{"compound": "O vacancy near the interface of m-HfO2(001) on a-SiO2", "system": "2.2 Å into the amorphous SiO2 from interface 1, total charge 0, reaction: Si-Si + H2O → Si-OH + H-Si", "method": "RPBE", "remark": "one path at one site in one model; a route with other bond changes is lower; an end point may not be fully relaxed; may include a change elsewhere in the stack; not checked against measurements", "energy of the transition state relative to the neutral site alone and H2O in the gas [eV]": 1.86}
{"compound": "regular network Zn-O bond near the interface of a-InGa3Zn2O8 with an a-Al2O3 overlayer", "system": "0.5 Å into the amorphous InGa3Zn2O8 from interface 2, total charge 0, reaction: among the atoms of Zn-O + H2O, a step that breaks O-Al, Al-O and O-H and forms In-O, O-Al and O-H", "method": "RPBE", "remark": "one path at one site in one model; a more direct path may be much lower; not checked against measurements", "energy of the transition state relative to the neutral site alone and H2O in the gas [eV]": 1.75}
{"compound": "regular Ge-Ge bond near the nitrided GeO2/Ge(001) interface", "system": "1.1 Å into the Ge from interface 2, total charge 0, reaction: among the atoms of Ge-Ge + H2O, a step that breaks Ge-Ge and O-H and forms Ge-H and Ge-H", "method": "r²SCAN+rVV10", "remark": "one path at one site in one model; a more direct path may be much lower; not checked against measurements", "energy of the transition state relative to the neutral site alone and H2O in the gas [eV]": 1.79}
{"compound": "a regular Si-O bond near the interface of amorphous SiO2 on amorphous InGaZnO4 (model 2)", "system": "0.8 Å into the amorphous SiO2 from interface 2, total charge 0, reaction: Si-O + H2O → Si-OH + H-O", "method": "r²SCAN+rVV10", "remark": "one path at one site in one model; an end point may not be fully relaxed; more than one step, with one saddle converged; not checked against measurements", "energy of the transition state relative to the neutral site alone and H2O in the gas [eV]": 0.59}